Computed values

Crystal	Symmetry	System	Theory	Calculated electronic band gap [eV]
AcHLiP	P4/nmm	-	DFT-HSE06	1.19
Rh2CuAl9	P-3m1	-	DFT-PBEsol	0.00
O12Pb3Sr4Zr	P-1	ε_biax = -0.8% in the (010) plane	DFT-HSE06	2.36
silver(I) phosphate (Ag3PO4)	P-3m1	uniaxial strain ε = +1% along [11-20]	DFT-HSE06	1.68
CdMgO5Zn3	R3m	-	GW (G0W0 from PBE)	1.41
RbNaGe2H6	Pm	-	DFT-r2SCAN	2.61
Be2S3SeZn2	C2	-	DFT-HSE06	3.87
Zr3GeO8	I-42m	-	ωB97X	10.94